Formula & Symmetry & Method & Result \\
\hline
Eu4Ge6Pd7 & Im-3m, No. 229 & DFT (r2SCAN) & volume 19.5 Å³ per atom \\
BrIZr & Pnma, No. 62 & DFT (r2SCAN) & electron effective mass 1.08 electron masses \\
AuNbPd & Imm2, No. 44 & DFT-PBEsol & phonon-limited resistivity at 300 K along the best direction 13.25 μΩ cm; ratio of the highest to the lowest resistivity by direction 2.30; phonon-limited resistivity at 77 K by Ziman's formula 2.95 μΩ cm; rise of the phonon-limited resistivity with temperature at 300 K 0.36 % per K; Drude lifetime of the electrons at 300 K 10.1 fs; plasma energy in PBEsol 5.09 eV \\
ordered SbSI0.5Cl0.5 & Pmc21, No. 26 & derived from a calculation of effective masses (r2SCAN on HSE06+D3's structure, without spin-orbit coupling) & limited density-of-states mass of the electrons in r2SCAN 1.46 mₑ \\